Calculated properties

Compound & Space group & Case & Theory & Remark & γ_surf [J/m2] \\
\hline
VCo3(311) surface & Pm-3m & 6.3 Å thick & MEAM (force field) & - & 2.4 \\
GeO2 (germania) & C2/m & (110) face, 11.3 Å thick & r²SCAN+rVV10 & - & 2.1 \\
MnCu4S5(100) surface & I-4 & 4.0 Å thick & BEEF-vdW & doubtful: it includes the strain energy of another functional's geometry & 0.4 \\
PdZn3(111) surface & Pm-3m & 4.4 Å thick & PBEsol & - & 1.1 \\
TaNbMo2 & P4/mmm & (110) surface, 9.0 Å film & LDA & doubtful: it includes the strain energy of another functional's geometry & 3.0 \\
LaPd2GeSb(110) surface & P4/nmm & 4.5 Å thick & mBEEF & doubtful: it includes the strain energy of another functional's geometry & 1.0 \\
InAlSb2(100) surface & P-4m2 & 11.2 Å thick & HSE06 & - & 0.5 \\
CaZnO2(001) surface & Pnma & 16.0 Å thick & rigid-ion Morse (force field) & - & 1.7 \\
Co2CuSn4(10-11) surface & R-3m & 3.5 Å thick & vdW-DF-C09 & doubtful: it includes the strain energy of another functional's geometry & 1.2 \\
GaVO4 (gallium vanadate) & Cmcm & (110) face, 9.2 Å thick & HSE03 & doubtful: it includes the strain energy of another functional's geometry & 2.1 \\
ZrRuSb(110) surface & F-43m & 15.5 Å thick & LDA & doubtful: it includes the strain energy of another functional's geometry & 1.7 \\
Co4NiIn5(110) surface & P4/mmm & 4.4 Å thick & HSE12 & doubtful: it includes the strain energy of another functional's geometry & 0.5 \\
La4Br5Cl(010) surface & C2/m & 6.0 Å thick & PBEsol & - & 0.5 \\
CaZrP(100) surface & P4/nmm & 10.3 Å thick & HSE06 & doubtful: it includes the strain energy of another functional's geometry & 1.2 \\
ZrCo4Ge6(001) surface & I-42m & 8.5 Å thick & PBEsol & - & 1.4 \\
RbO2F2(100) surface & C2/m & 10.0 Å thick & r2SCAN & doubtful: it includes the strain energy of another functional's geometry & 0.1 \\